SnAuAg4Sb2 (P-4m2) by PET-MAD-S 1.6 (machine-learned potential) -> formation energy from the elements 0.12 eV/atom
InScMgSiO6 (R3) by DFT (r2SCAN) -> volume 10.2 Å^3/atom
PbCo3 (Cmcm) by DFT (PBEsol) -> bulk modulus 138 GPa
ScCd2CuTe4 (I-42m) by DFT (LDA) -> calculated energy gap 1.04 eV